formula & symmetry & system & method & remark & formation energy [eV] \\
\hline
indium gallium aluminum phosphide (InGaAlP3) & #4 & neutral gallium-site vacancy (V_Ga), 24-atom cell, from the pure elements & HSE & doubtful: it includes the strain energy of another functional's geometry & 5.40 \\
HfTi2N3 & P-1 & neutral N vacancy (site 2 of 4), 24-atom cell, from the pure elements & r²SCAN & - & 3.15 \\
In4P2AsSb & #8 & neutral interstitial copper atom (Cu_i), 32-atom cell, from the pure elements & SevenNet-0 (machine-learned potential) & - & 0.86 \\
niobium palladium antimonide (Nb2Pd9Sb) & #123 & neutral interstitial carbon atom (C_i), 24-atom cell, from the pure elements & WC & doubtful: it includes the strain energy of another functional's geometry & 1.53 \\
Sr2Ta5O9 & P4/mmm & neutral O vacancy (site 1 of 4), 32-atom cell, from the pure elements & GGA-PBEsol & - & 6.14 \\
barium scandium niobium oxide (Ba4ScNb3O12) & #229 & neutral interstitial boron atom (B_i), 40-atom cell, from the pure elements & GGA-PBEsol & - & 4.21 \\
HfGaAl2 & I4/mmm & neutral Ga-on-Al antisite, 36-atom cell, from the pure elements & r²SCAN & - & 0.03 \\
Ti2SiAs3 & P-4m2 & neutral O interstitial, 24-atom cell, from the pure elements & HSE & doubtful: it includes the strain energy of another functional's geometry & -1.48 \\
Hf3ZrS2Se6 & Cm & neutral Se vacancy (site 2 of 4), 36-atom cell, from the pure elements & SOGGA & doubtful: it includes the strain energy of another functional's geometry & 2.82 \\
Hf-Pt-Al compound HfPt5Al & #123 & neutral platinum on the hafnium site (Pt_Hf), 28-atom cell, from the pure elements & HSE & doubtful: it includes the strain energy of another functional's geometry & 5.86 \\
BaMg2As2 & I4/mmm & neutral As vacancy, 45-atom cell, from the pure elements & HSE & doubtful: it includes the strain energy of another functional's geometry & 3.54 \\
TiHf5CN5 & #6 & neutral carbon on the nitrogen site (C_N) (site 4 of 5), 24-atom cell, from the pure elements & optB88-vdW & doubtful: it includes the strain energy of another functional's geometry & 1.55 \\
Hf2Sn3S10 & P-3m1 & neutral S vacancy (site 5 of 5), 45-atom cell, from the pure elements & HSE06+D3(BJ) & doubtful: it includes the strain energy of another functional's geometry & 2.07 \\
Y-Ga-Al compound YGa5Al & #123 & neutral interstitial gallium (Ga_i), 28-atom cell, from the pure elements & LDA & doubtful: it includes the strain energy of another functional's geometry & -0.22 \\
GeSiN2O & Pmm2 & neutral Si-on-Ge antisite, 40-atom cell, from the pure elements & r²SCAN & doubtful: the cell isn't fully relaxed & -2.94 \\
ordered GaP0.75Sb0.25 & #121 & neutral antimony-site vacancy (V_Sb), 32-atom cell, from the pure elements & GGA-PBEsol & - & 2.86 \\
Hf6CuAs2 & P31m & neutral Hf-on-As antisite, 27-atom cell, from the pure elements & r²SCAN & - & 4.35 \\
SrTiO3 & R-3c & neutral Sr vacancy, 40-atom cell, from the pure elements & MACE-MPA-0 (machine-learned potential) & - & 7.71 \\
Co2GeSi & R3 & neutral Ge vacancy (site 2 of 2), 32-atom cell, from the pure elements & MACE-MPA-0+D3(BJ) (machine-learned potential) & - & 1.57 \\
Mg3La4Ag & P4/mmm & neutral La vacancy (14-fold site), 32-atom cell, from the pure elements & r²SCAN & - & 1.46 \\
Fe-Pt-Pd-Ni compound Fe3PtPdNi7 & #25 & neutral palladium on the iron site (Pd_Fe) (next to 10 Ni and 2 Pt), 48-atom cell, from the pure elements & r2SCAN+rVV10 & doubtful: it includes the strain energy of another functional's geometry & 0.70 \\
barium copper selenide (BaCu4Se3) & #63 & neutral selenium-site vacancy (V_Se) (3-fold site), 32-atom cell, from the pure elements & GGA-PBEsol & - & 2.29 \\
SnPt2SSe5 & P3m1 & neutral Se vacancy (site 2 of 5), 36-atom cell, from the pure elements & r2SCAN+D3(BJ) & - & 2.29 \\
cadmium tin tungsten oxide (Cd3Sn3WO12) & #146 & neutral cadmium on the tin site (Cd_Sn), 38-atom cell, from the pure elements & GGA-PBEsol & doubtful & 4.51 \\